MgSiO3 in R32, rhombohedral by rigid-ion Morse (force field) → compression modulus 215 GPa [experimental value: MgSiO3 (akimotoite): bulk modulus 212 GPa (adiabatic)]
Zn6S5Se in P3m1, -1.5% biaxial strain in the (0001) plane by HSE06@PBE → calculated E_g 2.70 eV